Calculated properties

When Fe substituting for Ni (site 2 of 3) in NiAl (P3m1) (16.7% Fe) is calculated with r²SCAN, the density of states within about 0.4 eV of the Fermi energy is 0.573 states/eV per atom, the near-EF spin polarization is -19.20 %, the total magnetic moment per cell is 3.069 μ_B and the largest single-site spin moment (m_max) is 2.802 μ_B.

We ran PET-MAD-S 1.6 (machine-learned potential) on a neutral Sc antisite on the Lu site (ScLu) in LuO6Sc2Y (R3, #146) (40-atom host supercell, chemical potentials taken from the elemental phases) and found that its energy of formation is 0.19 eV.

When substitutional Cu on the Cd site (CuCd) (site 2 of 2) in BeCd3O4 (Pmn21, #31) (sublattice concentration 1/12) is calculated with optB88-vdW+U, the total magnetic moment per cell is 1 μ_B and the largest single-site spin moment (m_max) is 0.667 μ_B.

When substitutional Li on the Mg site (LiMg) in MgO6Pt3 (Cmmm, #65) (sublattice concentration 1/4) is calculated with r2SCAN+rVV10 (remark: doubtful), the total magnetic moment per cell is 0.333 μ_B and the largest single-site spin moment (m_max) is 0.066 μ_B.

When Al5TaTi4 (P2/m, #10) is calculated with GGA-PBEsol (remark: without LO-TO splitting), the highest phonon wavenumber at q = 0 (without LO–TO splitting) is 332 1/cm.

We ran GGA-PBEsol on Al substituting for Ge in Heusler FeCo2Ge (Fm-3m) (1 in 8) and found that its unit-cell edge length a is 5.649 Å, its mean distance between the dopant and its 8 nearest neighbours is 2.461 Å and its relative change in mean atomic volume is -0.094 %.

When substitutional Te on the P site (TeP) (next to 3 Al and 1 In) in AlAs4In5P2 (P3m1, #156) (sublattice concentration 1/8) is calculated with r²SCAN, the unit-cell edge length a is 4.247 Å, the cell length c is 20.84 Å, the mean distance between the dopant and its 4 nearest neighbours is 2.838 Å and the relative change in mean atomic volume is 1.962 %.

When AgPd12Sn3 (P4/mmm, #123) is calculated with optPBE-vdW, the density of states within about 0.4 eV of the Fermi energy is 0.700 states/eV per atom.